{"compound": "Ta4N5", "space_group": "I4/m", "system": "(100) surface, 3.4 Å film", "method": "MACE-MPA-0 (machine-learned potential)", "surface energy per unit area [J/m²]": 1.9}
{"compound": "MoZr2HfC4", "space_group": "C2/m, No. 12", "system": "(010)-oriented surface, 4.8 Å film", "method": "HSE12", "remark": "doubtful: it includes the strain energy of another functional's geometry", "surface energy per unit area [J/m²]": 3.4}